Calculated properties

B36CSi9Sr3 (No. 160) / DFT (r2SCAN) / hydrostatic piezoelectric coefficient d_h: 0.0 pC/N / minimum principal strain per unit electric field along the polar axis: 0.0 pC/N / largest shear piezoelectric strain constant: 0.1 pC/N / largest squared coupling factor of the thickness-shear mode: 0.0 %